RbYTl2Cl6 (R3), neutral Cl vacancy (site 2 of 2), 30-atom cell / DFT-HSE06 / calculated widest DOS gap near the Fermi level E_F: 3.865 eV / calculated energy separation between the highest filled and lowest empty states: 0.615 eV / total spin moment m_s of the cell: 1 μB / largest local spin magnetic moment μ_spin: 0.210 μB
CuSn2 (Fm-3m), (111) surface, 14.8 Å film / DFT (LDA) (remark: doubtful: it includes the strain energy of another functional's geometry) / specific surface energy: 0.68 J/m2
In2Au5Pd (Pbam), Sn_In center, 1 in every 8 substituted / SOGGA11 / density of electronic states g(E) within roughly 0.4 eV on either side of the Fermi level: 0.357 states/eV per atom
Cd2Au2InSn (P-4m2) / MS-PBEl / density of electronic states g(E) within roughly 0.4 eV on either side of the Fermi level: 0.347 states/eV per atom
Ru3Ir (P-6m2), (11-20) surface, 8.1 Å film / OFR2 / E_vac − E_F: 4.52 eV
Cd5S2Te3 (Imm2) / DFT-r2SCAN / volume per atom: 30.9 Å3/atom
Ta3O7F (Cmmm), S_O center (site 3 of 3), 7.14% S substitution / DFT-HSE06 / a: 6.528 angstrom / b: 11.19 angstrom / cell length c: 3.780 angstrom / average bond length at the dopant site (3 nearest neighbors): 2.435 angstrom / volume change per atom: 4.375 %
Al3Cu2 (P-3m1), Li_Al center (6-fold site), 1 in every 18 substituted / DFT-r2SCAN / density of electronic states g(E) within roughly 0.4 eV on either side of the Fermi level: 0.228 states/eV per atom